DFT results

the Σ37 (610)[001] symmetric tilt grain boundary in CsCl-type RuAl was studied in PBEsol + Landauer transport (remark: the same calculation in r2SCAN missed its lab check on pure metals' clean boundaries; its magnetic state is unsure), where its specific resistance of one spin channel alone (spin up) equals 1.16 fΩ m² and its specific resistance of one spin channel alone (spin down) equals 1.16 fΩ m².

Within PBEsol + Landauer transport, Ti substituting for Al at the Σ5 (310)[001] symmetric tilt grain boundary in L12 Al3Sc (0.95 solute atoms per nm²) (remark: the same calculation in r2SCAN missed its lab check on pure metals' clean boundaries; what a magnetic solute adds depends strongly on the functional; the functionals differ on the solute's moment; may not be converged; its magnetic state is unsure) is found to have a specific resistance of one spin channel alone (spin up) of 3.75 fΩ m² and a specific resistance of one spin channel alone (spin down) of 3.75 fΩ m².

Mn at the Σ9 (221)[1-10] symmetric tilt grain boundary in fcc Ir (substituting for Ir, 2.25 solute atoms per nm²) was studied in LDA + Landauer transport (remark: the same calculation in r2SCAN missed its lab check on pure metals' clean boundaries; what a magnetic solute adds depends strongly on the functional; may not be converged), where its specific resistance of one spin channel alone (spin up) equals 1.24 fΩ m² and its specific resistance of one spin channel alone (spin down) equals 1.49 fΩ m².

Ru segregated at the fcc Cu Σ5 (310)[001] symmetric tilt GB (substituted for Cu, areal solute concentration 2.47 atoms/nm²) was studied in LDA + Landauer transport (remark: the same calculation in r2SCAN missed its lab check on pure metals' clean boundaries; what a magnetic solute adds depends strongly on the functional; the functionals differ on the solute's moment; may not be converged; its magnetic state is unsure), where its specific resistance of one spin channel alone (spin up) equals 0.893 fΩ m² and its specific resistance of one spin channel alone (spin down) equals 0.893 fΩ m².

Mn solute at the (11-21)[1-100] STGB in hcp Ru (substituted for Ru, areal solute concentration 2.39 atoms/nm²) was studied in LDA + Landauer transport (remark: the same calculation in r2SCAN missed its lab check on pure metals' clean boundaries; the functionals differ widely on the added resistance; what a magnetic solute adds depends strongly on the functional; may not be converged), where its specific resistance of one spin channel alone (spin up) equals 0.842 fΩ m² and its specific resistance of one spin channel alone (spin down) equals 0.892 fΩ m².

Within PBEsol + Landauer transport, the fcc Cu(111)/CsCl-type RuAl(110) interface (bottom-up sequence, lattice matching 12:5 (surface cells), largest strain 1.9%, in-plane rotation of close-packed rows 5° per successive crystal) (remark: the same calculation in r2SCAN missed its lab check on sharp joins of pure metals; an idealized interface; its magnetic state is unsure) is found to have a specific resistance of one spin channel alone (spin up) of 1.96 fΩ m² and a specific resistance of one spin channel alone (spin down) of 1.96 fΩ m².

the fcc Rh(111) / Al-terminated θ-CuAl2(110) junction (from bottom to top, 3:1 cell coincidence, strain no more than 2.6%, close-packed rows aligned) was studied in LDA + Landauer transport (remark: the same calculation in r2SCAN missed its lab check on sharp joins of pure metals; an idealized interface; its magnetic state is unsure), where its specific resistance of one spin channel alone (spin up) equals 3.13 fΩ m² and its specific resistance of one spin channel alone (spin down) equals 3.13 fΩ m².

the (31-41) twin–matrix interface in TiB<sub>2</sub> (structure type AlB<sub>2</sub>) was studied in r2SCAN + Landauer transport (remark: this method missed its lab check on pure metals' clean boundaries), where its specific resistance of one spin channel alone (spin up) equals 8.59 fΩ m² and its specific resistance of one spin channel alone (spin down) equals 7.50 fΩ m².

the hcp Ti(0001) / Si-terminated fluorite CoSi2(111) junction (bottom-up sequence, lattice matching 12:7 (surface cells), largest strain 1.1%, in-plane rotation of close-packed rows 11° per successive crystal) was studied in r2SCAN + Landauer transport (remark: this method missed its lab check on sharp joins of pure metals; an idealized interface; may not be converged), where its specific resistance of one spin channel alone (spin up) equals 11.6 fΩ m² and its specific resistance of one spin channel alone (spin down) equals 6.61 fΩ m².

Co segregated at the fcc Rh Σ5 (310)[001] symmetric tilt GB (substituted for Rh, areal solute concentration 1.09 atoms/nm²) was studied in LDA + Landauer transport (remark: the same calculation in r2SCAN missed its lab check on pure metals' clean boundaries; what a magnetic solute adds depends strongly on the functional; may not be converged), where its specific resistance of one spin channel alone (spin up) equals 1.06 fΩ m² and its specific resistance of one spin channel alone (spin down) equals 1.08 fΩ m².

the (110) twin boundary in B20 CoSi was studied in r2SCAN + Landauer transport (remark: this method missed its lab check on pure metals' clean boundaries; a lower structure may exist; sensitive to the cell, as the crystal has few channels; may not be converged), where its specific resistance of one spin channel alone (spin up) equals 32.5 fΩ m² and its specific resistance of one spin channel alone (spin down) equals 838 fΩ m².

Within LDA + Landauer transport, the fcc-Rh(111)/B20-CoSi(001) interface (bottom-up sequence, lattice matching 15:5 (surface cells), largest strain 1.6%, in-plane rotation of close-packed rows 3° per successive crystal) (remark: the same calculation in r2SCAN missed its lab check on sharp joins of pure metals; an idealized interface; sensitive to the cell, as the crystal has few channels; its magnetic state is unsure) is found to have a specific resistance of one spin channel alone (spin up) of 33.0 fΩ m² and a specific resistance of one spin channel alone (spin down) of 33.0 fΩ m².

Within PBEsol + Landauer transport, the B20 CoSi(001) / 4 atomic planes of rock-salt TiN(001) / B20 CoSi(001) junction (listed from the bottom up, matched at 1:2:1 surface cells, strained by up to 2.4%, each crystal's close-packed rows turned from the last one's by 23° then 23°) (remark: the same calculation in r2SCAN missed its lab check on sharp joins of pure metals; an idealized interface; sensitive to the cell, as the crystal has few channels; its magnetic state is unsure) is found to have a specific resistance of one spin channel alone (spin up) of 486 fΩ m² and a specific resistance of one spin channel alone (spin down) of 483 fΩ m².

Within r2SCAN + Landauer transport, the Σ3 (112)[1-10] symmetric tilt grain boundary (coherent twin) in bcc V (remark: this method missed its lab check; may be that of a magnetically ordered state, which other functionals don't give; may not be converged; its magnetic state is unsure) is found to have a specific resistance of one spin channel alone (spin up) of 3.91 fΩ m² and a specific resistance of one spin channel alone (spin down) of 3.91 fΩ m².

Within PBEsol + Landauer transport, cobalt substituted for silicon at the (110) twin boundary in MnP-structured NiSi (areal solute density 2.94 atoms/nm²) (remark: the same calculation in r2SCAN missed its lab check on pure metals' clean boundaries; what a magnetic solute adds depends strongly on the functional; may not be converged) is found to have a specific resistance of one spin channel alone (spin up) of 3.10 fΩ m² and a specific resistance of one spin channel alone (spin down) of 3.30 fΩ m².

the Si-terminated fluorite CoSi2(111) / B20 CoSi(001) junction (bottom-up sequence, lattice matching 5:3 (surface cells), largest strain 2.5%, in-plane rotation of close-packed rows 7° per successive crystal) was studied in LDA + Landauer transport (remark: the same calculation in r2SCAN missed its lab check on sharp joins of pure metals; an idealized interface; sensitive to the cell, as the crystal has few channels; its magnetic state is unsure), where its specific resistance of one spin channel alone (spin up) equals 44.5 fΩ m² and its specific resistance of one spin channel alone (spin down) equals 44.5 fΩ m².